{"compound": "amorphous SiO2 with 4.1 OH groups/nm²", "system": "C atom (in a molecule with no bond to the surface; bonded to 2 H and 2 C; one of 2 alike) of intact adsorbed tricarbonyl(1,3-cyclohexadiene)ruthenium, areal coverage of 0.69 per square nanometer", "method": "HSE06 ΔSCF on r²SCAN+rVV10 geometries", "remark": "its lab check passed, but had no case like this; one small patch, and a learned potential made the glass; the surface is metastable, as it has a lower form", "binding energy E_b of the carbon 1s level with respect to the vacuum level of the surface without adsorbates (calibrated to one measured line) [eV]": 290.10}
{"compound": "hydroxylated monoclinic HfO2(-111), with 2.3 terminal OH and 2.3 bridging OH per nm²", "system": "C atom (bonded to H, 2 C and Ru; one of 9 alike) of intact adsorbed RuCp2, coverage 0.76 per nm²", "method": "r²SCAN ΔSCF on r²SCAN+rVV10 geometries", "remark": "its lab check passed, but had no case like this", "binding energy E_b of the carbon 1s level with respect to the vacuum level of the surface without adsorbates (calibrated to one measured line) [eV]": 289.61}
{"compound": "bare Ru(0001)", "system": "C atom (in C14H16Ru; bonded to 3 C and Ru; one of 2 alike) of reacted Ru(EtCp)2 (split into C14H16Ru (on Ru) and 2 × H (on Ru)), coverage 0.99 per nm²", "method": "r²SCAN ΔSCF on r²SCAN+rVV10 geometries", "remark": "its lab check passed, but had no case like this; other products may be lower; the hole is probably overscreened in this small cell", "E_B(C 1s) (E_F = 0, calibrated to one experimental line) [eV]": 285.06}
{"compound": "Mo(110) (clean surface)", "system": "C atom (in C2H5; bonded to 3 H and C, and to Mo of the surface) of reacted EtI (split into C2H5 (on Mo) and I (on Mo)), areal coverage of 0.89 per square nanometer", "method": "PBEsol ΔSCF on r²SCAN+rVV10 geometries", "remark": "its lab check passed, but had no case like this; other products may be lower", "E_B(C 1s) (E_F = 0, calibrated to one experimental line) [eV]": 285.19}
{"compound": "Si(100)-(2×1), with one Cl on each dimer atom", "system": "C atom (in C2H4O; bonded to H, O and C, and to Si of the surface) of reacted MeCHO (inserted into a surface Si-Si bond), coverage 0.85 per nm²", "method": "PBEsol ΔSCF on r²SCAN+rVV10 geometries", "remark": "other products may be lower", "binding energy E_b of the carbon 1s level with respect to the vacuum level of the surface without adsorbates (calibrated to one measured line) [eV]": 290.92}